DFT results

r²SCAN+rVV10 run on M-phase (P21/c) HfO2 (-111) film with 2 layers of metal ions and vacuum on both sides, 4 H2O(ads) per side per cell, cell area 44 Å² (remark: not checked against measurements) finished: mean Bader charge of the cations in cation layer 1, counted inward from the surface and averaged over the two faces = 2.66 e
PBEsol ΔSCF on r²SCAN+rVV10 geometries run on clean RuAl(110) surface, Sn atom (bonded to 4 N, and to 2 Al and 2 Ru of the surface) of intact adsorbed Sn(NMe2)4, 1.00 nm⁻² coverage (remark: its lab check passed, but had no case like this; partly dissociated, with a bond stretched by over 18%; its calibration, in a metal, may not carry over; at best metastable, as a reacted form is lower) finished: Fermi-referenced Sn 3d5/2 XPS binding energy calibrated to a single measured peak = 485.50 eV
RPBE//rev-vdW-DF2 run on cyclo[C(C(CH3)2)CH(O)CHC(CH2)CHCH]* → cyclo[C(C(CH2)(CH3))CH(O)CHC(CH2)CHCH]* + H* on Ru(0001) finished: activation energy from the adsorbed reactant = 0.11 eV
HSE06 ΔSCF on r²SCAN+rVV10 geometries run on bare amorphous InGaZnO4 substrate, Mo atom (bonded to 6 F, and to O of the surface) of intact adsorbed MoF6, 0.86 nm⁻² coverage (remark: its lab check passed, but had no case like this; one small patch, and a learned potential made the glass; partly dissociated, with a bond stretched by over 18%; its calibration, in a metal, may not carry over; a bond of the surface opens; less sure, as electrons probably drifted into a level that the hole pulls down; functionals disagree widely; less sure for a transition metal in a compound) finished: molybdenum 3d5/2 ionisation energy referred to the adsorbate-free surface's vacuum level after calibration against a single measured line = 241.58 eV
LAK ΔSCF on r²SCAN geometries run on amorphous SiO2 between Pt(111) electrodes, Pt atom (bonded to 1 O at 2.17 Å and 8 Pt at 2.63 to 2.93 Å; in the electrode's outer plane) in a stack (remark: atoms' shifts narrowly missed their lab check; one small model of the interface; the stack has a lower, rebuilt form) finished: relative Pt 4f binding energy (mean line inside the electrode set to zero) = 0.09 eV
r²SCAN + T-matrix and Boltzmann transport run on zinc-blende Ge0.5Si0.5, substitutional W on the Ge site, ordered structure, neutral charge state, 2 unpaired electrons, defect concentration 1×10²⁰ cm⁻³ (remark: this method missed its lab check; leaves out scattering by the defect's spin or reorientation; the real, disordered material conducts heat much less well) finished: 200 K lattice thermal conductivity = 56.0 W/m-K, 400 K lattice thermal conductivity = 33.8 W/m-K, 600 K lattice thermal conductivity = 25.8 W/m-K
HSE run on C in Fd-3m, substitutional Se, minimum-energy configuration at every charge state finished: minimum principal component of the elastic dipole tensor, charge state +1, Fermi level at the valence band maximum (positive for expansion) = 22.4 eV, intermediate principal value of the elastic dipole tensor (positive = expansive) for charge state +1, Fermi level at the VBM = 41.3 eV, largest elastic dipole eigenvalue at charge +1, Fermi energy at the valence-band maximum (positive if the lattice expands) = 41.3 eV
r²SCAN on PBEsol geometries run on amorphous phase of IrSi, quenched from the melt (remark: a learned potential made the glass) finished: approximate fraction of the projected DOS at the Fermi energy on Ir atoms = 87 %, approximate fraction of the projected DOS at the Fermi energy on Si atoms = 13 %